Calculated properties

Q: What does r2SCAN on HSE06 geometries give for As on Si's site next to Pt on Si's site in diamond cubic Si [Fd-3m] (charge -1, spin 1, about C3v symmetry, nucleus: Si with 4 Si at 2.35 to 2.36 Å, 5.99 Å from the atom with the most spin, mean of 3 alike) (remark: the ground state is unsure; sensitive to the k-mesh)?
A: The spin density integrated over the atom's Voronoi cell is 0.014 electrons.

Task: estimate the r2SCAN on HSE06 geometries result for B on C's site in 4H-SiC [P63mc] (4H polytype, charge +1, spin 1, on the quasi-cubic site of C, about Cs symmetry, nucleus: C with 4 Si at 1.88 to 1.90 Å, 3.09 Å from the atom with the most spin, mean of 4 alike) (remark: the ground state is unsure).
Answer: spin density integrated over the atom's Voronoi cell 0.072 electrons

Q: What does DD-PBE0 on HSE06 geometries give for Fe_Hf in monoclinic hafnia (charge +1, spin 5/2, about C1 symmetry, nucleus: Fe with 6 O at 1.80 to 2.21 Å, part of the defect and with the most spin)?
A: The spin density integrated over the atom's Voronoi cell is 3.646 electrons.